Computed values

At the r²SCAN with HSE06's shift level, glassy Sn0.63Al0.27In0.1O1.815 (remark: a learned potential made the glass) shows a calculated band gap energy by the Tauc method of 2.56 eV and an optical constant n at 633 nm of 1.990.

According to r²SCAN, glassy aluminum lanthanum hafnium oxynitride (La/(Al+La+Hf) = 0.33, Hf/(Al+La+Hf) = 0.3, N/(N+O) = 0.47) (remark: a learned potential made the glass) has a static relative permittivity of 19.6.

According to r²SCAN+rVV10, glassy In0.6Mg0.28Zn0.07Ge0.05O1.35 (remark: a learned potential made the glass) has a density (d) of 5.878 g/cm3, a modulus of elasticity of 118 GPa, an average coordination number of the cations of 5.23, a mean bond length ⟨d⟩ of 2.101 angstrom and a formation energy E_f of -2.03 eV/atom.

At the r²SCAN+rVV10 level, glassy Ga0.19Te0.05S0.76 (remark: a learned potential made the glass) shows a density (d) of 2.898 g/cm3, a modulus of elasticity of 20.4 GPa, a mean bond length ⟨d⟩ of 2.239 angstrom and a formation energy E_f of -0.231 eV/atom.